[r2SCAN] YIrO₄ in P2₁/c: theoretical bandgap energy = 0.18 eV